When a FeNiB2(010) slab (P2_1/m, No. 11) (slab thickness = 9.0 Å) is calculated with PBE (remark: doubtful: it includes the strain energy of another functional's geometry), the surface energy γ is 3.07 J/m^2. We ran r2SCAN on the (100) surface of Ti2V2CN (C2/m) (10.2 Å film) (remark: doubtful: it includes the strain energy of another functional's geometry) and found that its surface energy γ is 2.51 J/m^2. We ran optB88-vdW on a HfOTe(11-20) slab (P3m1, No. 156) (slab thickness = 8.8 Å) (remark: doubtful: it includes the strain energy of another functional's geometry) and found that its surface energy γ is 0.42 J/m^2. We ran PET-OMat-S (machine-learned potential) on the (001) surface of TiIrSi2 (P21/m) (12.0 Å film) and found that its surface energy γ is 1.82 J/m^2. When the (010) surface of TiNbSi4 (Amm2) (3.6 Å film) is calculated with PBE, the surface energy γ is 2.00 J/m^2. We ran r2SCAN on the (100) surface of Al2Cu (C2/m) (20.1 Å film) (remark: doubtful: it includes the strain energy of another functional's geometry) and found that its surface energy γ is 0.93 J/m^2. When a hcp Co(0001) slab (slab thickness = 6.0 Å) is calculated with PBE, the surface energy γ is 2.20 J/m^2. When Co (β (HCP), P63/mmc) is measured, the mean surface energy is 2.1 J/m². We ran PET-MAD-S 1.6 (machine-learned potential) on the (11-20) surface of Cd3HgSeTe3 (R3m) (11.3 Å film) and found that its surface energy γ is 0.25 J/m^2. We ran PBEsol on a D023 ZrAl3(100) slab (slab thickness = 4.0 Å) and found that its surface energy γ is 1.87 J/m^2. We ran PBE on a NaHg2(10-10) slab (P6/mmm, No. 191) (slab thickness = 17.9 Å) and found that its surface energy γ is 0.38 J/m^2. We ran LDA on an ordered Al0.75In0.25(100) slab (I4/mmm, No. 139) (slab thickness = 8.4 Å) (remark: doubtful: it includes the strain energy of another functional's geometry) and found that its surface energy γ is 0.89 J/m^2. When a Li2PdH4(101) slab (I4/mmm, No. 139) (slab thickness = 11.0 Å) is calculated with PBEsol (remark: doubtful: it includes the strain energy of another functional's geometry), the surface energy γ is 0.29 J/m^2. When a rock salt ZnO(001) slab (slab thickness = 8.5 Å) is calculated with rigid-ion Morse (force field), the surface energy γ is 1.01 J/m^2. When an ordered TiSi0.5Ge0.5(100) slab (C2/m, No. 12) (slab thickness = 8.9 Å) is calculated with PBE, the surface energy γ is 1.05 J/m^2. We ran RPBE on a B1 CdSe(110) slab (slab thickness = 4.0 Å) (remark: doubtful: it includes the strain energy of another functional's geometry) and found that its surface energy γ is 0.23 J/m^2. We ran PBEsol on a MnCoAs(100) slab (Pmm2, No. 25) (slab thickness = 8.8 Å) and found that its surface energy γ is 1.60 J/m^2. We ran PBE on an InAlPAs(11-20) slab (R3m, No. 160) (slab thickness = 10.3 Å) and found that its surface energy γ is 0.54 J/m^2. When a GeSi2C2Sn(11-20) slab (P3m1, No. 156) (slab thickness = 7.0 Å) is calculated with PBE+D3(BJ) (remark: doubtful: it includes the strain energy of another functional's geometry), the surface energy γ is 1.16 J/m^2. We ran PBEsol on a Ge2BiSbTe5(010) slab (Cm, No. 8) (slab thickness = 9.1 Å) and found that its surface energy γ is 0.23 J/m^2. We ran r2SCAN on a FeTeS(010) slab (Pmn2_1, No. 31) (slab thickness = 19.4 Å) (remark: doubtful) and found that its surface energy γ is 1.41 J/m^2. When an InGa2As3(110) slab (Cmc2_1, No. 36) (slab thickness = 8.0 Å) is calculated with PBE+D3(BJ) (remark: doubtful: it includes the strain energy of another functional's geometry), the surface energy γ is 0.65 J/m^2. When the (110) surface of RuIrZnSn (P4mm) (8.8 Å film) is calculated with PBE (remark: doubtful: it includes the strain energy of another functional's geometry), the surface energy γ is 1.37 J/m^2. We ran r2SCAN on a wurtzite BN(11-20) slab (slab thickness = 10.2 Å) and found that its surface energy γ is 2.39 J/m^2. We ran LDA on the (11-20) surface of Cu2InScO4 (P-3m1) (4.9 Å film) (remark: doubtful: it includes the strain energy of another functional's geometry) and found that its surface energy γ is 1.31 J/m^2. When the (010) surface of GaAlAs2 (Cm) (10.1 Å film) is calculated with PBEsol, the surface energy γ is 0.76 J/m^2. We ran revPBE on a PtIrSi2(100) slab (Pmn2_1, No. 31) (slab thickness = 3.5 Å) (remark: doubtful: it includes the strain energy of another functional's geometry) and found that its surface energy γ is 1.48 J/m^2. When an InN(110) slab (F-43m, No. 216) (slab thickness = 5.4 Å) is calculated with PBE, the surface energy γ is 1.30 J/m^2. We ran MACE-MPA-0 (machine-learned potential) on the (100) surface of In2GaTe3 (Immm) (4.3 Å film) and found that its surface energy γ is 0.17 J/m^2. We ran PBEsol on a FeCoB2(010) slab (Pmc2_1, No. 26) (slab thickness = 7.8 Å) and found that its surface energy γ is 3.49 J/m^2. We ran PBE on the (10-10) surface of TaTiB2 (R-3m) (4.7 Å film) and found that its surface energy γ is 3.69 J/m^2. When a fcc In(001) slab (slab thickness = 21.1 Å) is calculated with PET-MAD-S 1.6 (machine-learned potential), the surface energy γ is 0.38 J/m^2. Measurements on In (I4/mmm) find a mean surface energy of 0.6 J/m². We ran SevenNet-0 (machine-learned potential) on the (001) surface of Zn2Al3 (C2/m) (17.9 Å film) and found that its surface energy γ is 0.51 J/m^2.